DFT results

crystal & space group & functional & remark & energy relative to the Pmm2 order with 60% unlike pairs [meV/atom] \\
\hline
AlGaInN3 & I212121 & r2SCAN meta-GGA & doubtful: a label or description may not fit the structure that was computed & -5.990 \\